{"formula": "Ni₄Co", "sg": "I4/m, #87", "xc": "LDA", "magnetic moment [μB/atom]": 0.80}
{"formula": "(001)-oriented NpS₂ surface", "sg": "P4/nmm, #129", "case": "7.5-Å-thick slab", "xc": "PBEsol", "magnetic moment [μB/atom]": 1.18}
{"formula": "CuPt₄Ni₄", "sg": "I4/mmm, #139", "xc": "AM05", "magnetic moment [μB/atom]": 0.43}
{"formula": "(100)-oriented PtFe surface", "sg": "C2/m, #12", "case": "4.3-Å-thick slab", "xc": "r²SCAN", "magnetic moment [μB/atom]": 1.84}
{"formula": "V₃NbO₈", "sg": "Pm, #6", "xc": "r²SCAN", "magnetic moment [μB/atom]": 0.33}
{"formula": "CoCu₂SiO₅", "sg": "C2/m, #12", "xc": "PBEsol", "magnetic moment [μB/atom]": 0.32}
{"formula": "(100)-oriented RuMnScSi₂ surface", "sg": "I4̄m2, #119", "case": "3.9-Å-thick slab", "xc": "r2SCAN+rVV10", "magnetic moment [μB/atom]": 0.86}
{"formula": "(112̄0)-oriented PtCoIr₂ surface", "sg": "R3m, #160", "case": "4.0-Å-thick slab", "xc": "HISS", "magnetic moment [μB/atom]": 0.62}
{"formula": "Nb2CrMn", "sg": "Fm-3m", "case": "(110) surface, 6.5 Å film", "xc": "LDA", "magnetic moment [μB/atom]": 0.53}
{"formula": "Ni₆Pt₂Fe₆CoMn", "sg": "Cm, #8", "xc": "PBEsol", "magnetic moment [μB/atom]": 1.55}
{"formula": "(110)-oriented Al₂Au₂U surface", "sg": "Cmme, #67", "case": "4.3-Å-thick slab", "xc": "PBEsol+SOC", "remark": "not the ground state", "magnetic moment [μB/atom]": 0.53}
{"formula": "IrNi5", "sg": "P-62m", "case": "(10-10) surface, 11.3 Å film", "xc": "LDA", "magnetic moment [μB/atom]": 0.61}
{"formula": "Al₅RuMn₂", "sg": "Imm2, #44", "xc": "PBEsol", "magnetic moment [μB/atom]": 0.32}
{"formula": "Fe5CoNi4", "sg": "P4/mmm", "case": "(110) surface, 3.5 Å film", "xc": "r2SCAN+rVV10", "magnetic moment [μB/atom]": 2.03}
{"formula": "Ni₆CoPt", "sg": "Pmm2, #25", "xc": "PBEsol", "magnetic moment [μB/atom]": 0.75}
{"formula": "FeCoNi3", "sg": "I4mm", "case": "(100) surface, 4.9 Å film", "xc": "HSE06", "remark": "doubtful: the cells may be in different spin or electronic states, so their differences needn't come from the stated change", "magnetic moment [μB/atom]": 1.58}
{"formula": "(101̄1)-oriented Mn₃Sb₂ surface", "sg": "R3̄m, #166", "case": "9.0-Å-thick slab", "xc": "PBEsol", "remark": "doubtful: the cells may be in different spin or electronic states, so their differences needn't come from the stated change", "magnetic moment [μB/atom]": 1.27}
{"formula": "(001)-oriented Co₂Mo surface", "sg": "Cmcm, #63", "case": "4.1-Å-thick slab", "xc": "PBEsol+SOC", "magnetic moment [μB/atom]": 0.21}
{"formula": "(100)-oriented MoZrO₄ surface", "sg": "Cmmm, #65", "case": "6.7-Å-thick slab", "xc": "r²SCAN", "magnetic moment [μB/atom]": 0.33}
{"formula": "(100)-oriented CuPt₂Co surface", "sg": "I4/mmm, #139", "case": "5.7-Å-thick slab", "xc": "v2-sregTM", "magnetic moment [μB/atom]": 0.70}
{"formula": "Zr2Fe3Si", "sg": "P63/mmc", "case": "(10-10) surface, 8.5 Å film", "xc": "HSE06", "magnetic moment [μB/atom]": 1.11}
{"formula": "(110)-oriented Pt₂FeW surface", "sg": "P4/mmm, #123", "case": "7.7-Å-thick slab", "xc": "r²SCAN", "magnetic moment [μB/atom]": 0.85}
{"formula": "(100)-oriented CuPd₂Fe surface", "sg": "I4/mmm, #139", "case": "9.7-Å-thick slab", "xc": "HISS", "remark": "doubtful: the cells may be in different spin or electronic states, so their differences needn't come from the stated change", "magnetic moment [μB/atom]": 0.99}
{"formula": "ZnRuLaSrBa₂O₈", "sg": "Amm2, #38", "xc": "HSE06", "magnetic moment [μB/atom]": 0.21}
{"formula": "In₅Ti₄Sc", "sg": "P4/mmm, #123", "xc": "r²SCAN", "remark": "doubtful", "magnetic moment [μB/atom]": 0.14}
{"formula": "(101̄1)-oriented Fe₆ZrGe₆ surface", "sg": "P6/mmm, #191", "case": "7.6-Å-thick slab", "xc": "PBEsol", "remark": "not the ground state", "magnetic moment [μB/atom]": 0.79}
{"formula": "(110)-oriented CoMnNbHf surface", "sg": "F4̄3m, #216", "case": "8.7-Å-thick slab", "xc": "r²SCAN", "magnetic moment [μB/atom]": 0.65}
{"formula": "(010)-oriented double perovskite PtNiLa₂O₆ surface", "case": "11.3-Å-thick slab", "xc": "HSE06", "magnetic moment [μB/atom]": 0.10}
{"formula": "Co₃Rh", "sg": "Pm3̄m, #221", "xc": "BLYP", "magnetic moment [μB/atom]": 1.34}
{"formula": "RhCoF₆", "sg": "R3̄, #148", "xc": "HISS", "magnetic moment [μB/atom]": 0.50}
{"formula": "(100)-oriented CoSrNa₂O₄ surface", "sg": "I4̄, #82", "case": "8.5-Å-thick slab", "xc": "r2SCAN+rVV10", "magnetic moment [μB/atom]": 0.38}
{"formula": "BiNiO₄", "sg": "I4₁md, #109", "xc": "HISS", "magnetic moment [μB/atom]": 0.17}